Simulation summary

Task: estimate the DD-PBE0 on HSE06 geometries result for the N_{O}-Ag_{Zn} complex in zinc oxide (charge 0, spin 1, about C1 symmetry, nucleus: Zn with 3 O at 1.95 Å and 1 N at 2.08 Å, 2.08 Å from the atom with the most spin) (remark: the ground state is unsure).
Answer: quadrupole coupling eQVzz/h of ⁶⁷Zn 25.3 MHz and net spin on the atom (in its Voronoi cell) 0.055 electrons

Q: What does r²SCAN on HSE06 geometries give for Zn on Y's site in cubic Y2O3 in Ia-3 (charge +1, spin 1, on the Y site with 6 O at a mean 2.28 Å, about C2 symmetry, nucleus: Zn with 4 O at 2.00 to 2.17 Å, part of the defect, 2.8 Å from the atom with the most spin) (remark: a lower, rearranged state exists)?
A: The quadrupole coupling eQVzz/h of ⁶⁷Zn is -9.35 MHz and the net spin on the atom (in its Voronoi cell) is 0.002 electrons.

Q: What does HSE give for Zn on Ti's site in tetragonal SrTiO3 in I4/mcm (charge -1, spin 1/2, about C1 symmetry, nucleus: Zn with 6 O at 2.04 to 2.15 Å, part of the defect, 2.15 Å from the atom with the most spin) (remark: this charge is never the stable one; some of the distortion may be the host's own)?
A: The quadrupole coupling eQVzz/h of ⁶⁷Zn is 12.8 MHz, the field-gradient asymmetry η is 0.15, the net spin on the atom (in its Voronoi cell) is 0.017 electrons, the net s spin on the atom (in its PAW sphere) is -0.002 electrons and the net d spin on the atom (in its PAW sphere) is 0.019 electrons.

Q: What does r²SCAN on HSE06 geometries give for Zn on C's site in C in Fd-3m (charge 0, spin 1, about C2v symmetry, nucleus: Zn with 4 C at 1.78 to 1.84 Å, part of the defect, 1.84 Å from the atom with the most spin)?
A: The quadrupole coupling eQVzz/h of ⁶⁷Zn is -72.9 MHz and the net spin on the atom (in its Voronoi cell) is 0.243 electrons.

Q: What does DD-PBE0 on HSE06 geometries give for the V_{O}-Zn_{Al} complex in sapphire (alumina) (charge 0, spin 1/2, about C1 symmetry, nucleus: Zn with 4 O at 1.96 to 2.17 Å, part of the defect and with the most spin)?
A: The quadrupole coupling eQVzz/h of ⁶⁷Zn is 25.0 MHz and the net spin on the atom (in its Voronoi cell) is 0.274 electrons.

Q: What does HSE give for Li on Zn's site next to W on In's site in InGaZnO4 in P2/m (Ga and Zn ordered in rows, charge 0, spin 1, on the In site with 6 O at a mean 2.19 Å, about C1 symmetry, nucleus: Zn with 4 O at 1.96 to 2.03 Å, 3.55 Å from the atom with the most spin) (remark: sensitive to the k-mesh)?
A: The quadrupole coupling eQVzz/h of ⁶⁷Zn is 7.16 MHz, the field-gradient asymmetry η is 0.52, the net spin on the atom (in its Voronoi cell) is 0.002 electrons, the net s spin on the atom (in its PAW sphere) is 0.001 electrons and the net p spin on the atom (in its PAW sphere) is 0.001 electrons.

Q: What does HSE give for Fe on Ga's site next to Zn on Ga's site in beta-Ga2O3 in C2/m (charge +2, spin 3, on the Ga site with 4 O at a mean 1.84 Å and the Ga site with 6 O at a mean 2.00 Å, about C1 symmetry, nucleus: Zn with 4 O at 1.89 to 2.00 Å, part of the defect, 3.3 Å from the atom with the most spin) (remark: the ground state is unsure)?
A: The quadrupole coupling eQVzz/h of ⁶⁷Zn is -23.2 MHz, the field-gradient asymmetry η is 0.13, the net spin on the atom (in its Voronoi cell) is 0.007 electrons, the net s spin on the atom (in its PAW sphere) is -0.003 electrons, the net p spin on the atom (in its PAW sphere) is -0.007 electrons and the net d spin on the atom (in its PAW sphere) is 0.017 electrons.

Q: What does r²SCAN on HSE06 geometries give for the Zn_{Sn}-Al_{Sn} complex in rutile tin dioxide in #136 (charge -2, spin 1/2, about Cs symmetry, nucleus: Zn with 5 O at 2.04 to 2.10 Å, part of the defect, 2.35 Å from the atom with the most spin)?
A: The quadrupole coupling eQVzz/h of ⁶⁷Zn is 11.4 MHz and the net spin on the atom (in its Voronoi cell) is -0.003 electrons.